{"formula": "a-InGaZnO4", "case": "O atom (bonded to 2 Ga and 1 Zn; 3.66 Å from the defect) at interstitial H (charge -1; as a hydroxyl; nearest metals Zn at 2.3 Å, In at 2.4 Å, Zn at 2.4 Å, Zn at 2.5 Å and Zn at 2.8 Å)", "xc": "HSE06 on r²SCAN geometries", "remark": "such values missed their lab check; a learned potential made the glass; it may ionize in a larger cell; metals trap two of the electrons, and in HSE06 such forms are almost never as stable as charge +1; includes a lasting rearrangement of the glass", "¹⁷O NMR quadrupolar coupling parameter C_Q [MHz]": 4.87}
{"formula": "clean Ti(0001)", "case": "etch step HF(g) → F (on 3 Ti) + H (on 3 Ti) (HF breaking its H-F bond), in-plane supercell area: 1.19 nm2", "xc": "r²SCAN+rVV10", "remark": "not checked against measurements; r2SCAN+rVV10's magnetism here may be an artefact", "ΔE from the separated reactants to the product [eV]": -3.91}
{"formula": "cyclo[CH(O)CHCHCHCHCH]_ads → cyclo[CCHCH(O)CHCHCH]_ads + H_ads at the iridium (211) surface", "xc": "rev-vdW-DF2", "C-H bond length in the transition state (breaking bond) [Å]": 1.62, "magnitude of the TS imaginary frequency with the slab atoms held fixed [cm^-1]": 895, "Bader charge on the adsorbate in the transition state (net) [e]": -0.58, "ZPE(TS) − ZPE(reactant state) [eV]": -0.19}
{"formula": "GeH4 adsorbed on β-Si3N4(0001) with 6.0 OH and 6.0 NH per nm²", "case": "coverage 0.67 per nm², intact", "xc": "HSE06-D3//r²SCAN+rVV10", "remark": "not checked against measurements; the surface is metastable, as it has a lower form", "electronic adsorption energy ΔE_ads, exothermic negative [eV]": -0.33}
{"formula": "amorphous In-Ga-Zn oxide (In:Ga:Zn = 2:1:1)", "case": "Ga atom (with a share of the trapped electrons; neighbours O at 1.84, 1.86 and 1.94 Å; nearest metal Ga at 2.47 Å; 2.68 Å from the defect) at an O vacancy holding one H (charge -1; as H on metal; the missing O was bonded to 1 In, 1 Ga and 2 Zn; nearest metals In at 1.8 Å, Zn at 2.0 Å, Zn at 2.3 Å, Ga at 2.7 Å and Ga at 3.5 Å)", "xc": "r²SCAN", "remark": "such values missed their lab check; a learned potential made the glass; it may ionize in a larger cell; metals trap two of the electrons, and in HSE06 such forms are almost never as stable as charge +1", "quadrupole interaction constant C_Q of the ⁷¹Ga nucleus [MHz]": 24.0, "EFG asymmetry parameter η": 0.33}
{"formula": "neutral F atom interacting with a neutral Ni atom in vacuum", "case": "ΔE = E_pair − ΣE_atom, lowest electronic state identified", "xc": "scalar-relativistic CCSD(T)", "remark": "not checked against measurements; less sure, as one determinant describes the pair poorly", "E_int at R = 1.5 Å [eV]": -3.363}
{"formula": "Mo(110)-(2×1) with 0.5 ML of O in threefold hollow sites", "case": "surface O atom (bonded to 3 Mo, and to Mo of the adsorbate; 0.1 Å above the adsorbate-free surface's top heavy atom; one of 2 alike) beside reacted MoCl5 (split into Cl4Mo (on Mo and O) and Cl (on Mo)), coverage 0.89 × 10¹⁴ cm⁻²", "xc": "r²SCAN on r²SCAN+rVV10 geometries", "remark": "other products may be lower", "Q_Bader of O (ground state) [e]": -1.17, "O Bader charge (core-hole state, incl. hole charge) [e]": -0.79, "difference between the highest and lowest initial-state O 1s shifts of like atoms [eV]": 0.08}
{"formula": "monoclinic hafnium oxide", "sg": "P2_1/c, monoclinic", "case": "C_{O} center, on O bonded to 4 Hf at 2.20 Å on average, magnetization 0 μB per cell at charge 0 and 1 μB per cell at charge -1", "xc": "r²SCAN", "remark": "one charge is never the lowest (negative U); the spin is unsure; a lower electronic state was found; the host also self-traps holes; such energies were too low in their lab check", "photon energy of vertical emission on hole capture at charge -1, if radiative [eV]": 0.25}
{"formula": "amorphous mixed oxide of indium, gallium and zinc in the atomic proportions 4:2:3", "case": "O atom (bonded to 1 In and 2 Zn; to 2 In and 2 Zn without the defect; 2.80 Å from the defect) at an O vacancy holding one H (charge -1; as H on metal; the missing O was bonded to 1 In, 1 Ga and 1 Zn; nearest metals Zn at 1.8 Å, In at 1.8 Å, In at 2.8 Å, In at 2.9 Å and Ga at 3.1 Å)", "xc": "r²SCAN", "remark": "such values missed their lab check; a learned potential made the glass; metals trap two of the electrons, and in HSE06 such forms are almost never as stable as charge +1", "¹⁷O NMR quadrupolar coupling parameter C_Q [MHz]": -2.41, "EFG asymmetry parameter η": 0.79}
{"formula": "CHCHC on the (111) surface of platinum", "xc": "r²SCAN+rVV10//rev-vdW-DF2", "remark": "the same calculation in rev-vdW-DF2 missed its lab check", "formation energy referenced to gas-phase CH4 and H2 [eV]": 3.48}
{"formula": "beta-Ga2O3 (C2/m) containing 1.6×10²¹ hafnium atoms per cubic centimeter in place of 4.17% of its gallium atoms", "case": "neutral dopant in a periodic supercell, site coordinated by 6 O, undoped r2SCAN lattice parameters, Cs site symmetry, without SOC", "xc": "HSE06 on r²SCAN geometries", "remark": "not checked against measurements", "height of the Fermi level above the conduction band bottom for rigid-band doping of the pure crystal to the same free-electron density [eV]": 1.371, "DOS(EF) of the pristine host under equivalent rigid-band electron doping [per eV per cm³]": 2.2e+21}
{"formula": "amorphous Y2O3 film on amorphous SiO2", "case": "O atom (bonded to 1 Si at 1.62 Å and 2 Y at 2.24 to 2.64 Å; 1.0 Å into the amorphous Y2O3 from the interface) in a stack", "xc": "r²SCAN ΔSCF on HSE06 geometries", "remark": "atoms' shifts narrowly missed their lab check; one small model of the interface", "O 1s core-electron binding energy shift (ΔCEBE), with the a-Y2O3 interior average set to zero [eV]": 1.04}
{"formula": "a-Ga2O3", "case": "O atom (bonded to 3 Ga; 3.27 Å from the defect) at an O vacancy (charge +2; the missing O was bonded to 4 Ga; nearest metals Ga at 2.1 Å, Ga at 2.2 Å, Ga at 2.3 Å, Ga at 2.4 Å and Ga at 3.3 Å)", "xc": "r²SCAN", "remark": "not checked against measurements; a learned potential made the glass; without the cell's charged background, about 0.2 eV higher per unit of positive charge; with the core hole its sign may differ", "initial-state O 1s core-level shift (CLS) from the mean O binding energy in the defect-free film [eV]": 0.61, "change in the atom's initial-state O 1s binding energy on introducing the defect [eV]": 0.20}
{"formula": "gaseous CrF3", "xc": "r²SCAN-D4//PBE0-D3(BJ)", "quartet → BS doublet spin-state energy ΔE [kJ/mol]": 51.7}
{"formula": "amorphous mixed oxide of indium, gallium and zinc in the atomic proportions 10:1:1", "case": "In atom (neighbours O at 2.09, 2.15, 2.18, 2.25 and 2.57 Å; nearest metal In at 3.20 Å; 2.31 Å from the defect) at an O vacancy (charge +1; the missing O was bonded to 4 In; nearest metals In at 2.2 Å, In at 2.3 Å, In at 2.4 Å and In at 2.7 Å)", "xc": "r²SCAN", "remark": "a learned potential made the glass; it may ionize in a larger cell; this form is never the stable one in HSE06", "site-projected s spin magnetisation (PAW sphere) [electrons]": 0.018, "l = 1 projected spin population in the atom's PAW augmentation sphere [electrons]": 0.007, "on-site d spin population (PAW sphere) [electrons]": 0.002}
{"formula": "reaction CH3O* → CH3* + O* on Si-terminated ZrSi2(021) (axes c < a < b)", "xc": "harmonic transition-state theory on optB88-vdW//rev-vdW-DF2", "remark": "the same calculation in rev-vdW-DF2 missed its lab check on barriers", "lg(k_fwd/s⁻¹) at 200 °C": -1.8, "lg(k_fwd/s⁻¹) at 300 °C": 0.8, "lg(k_fwd/s⁻¹) at 400 °C": 2.7, "log10 kb (s⁻¹ per site, unit coverages) at 300 °C": -11.6}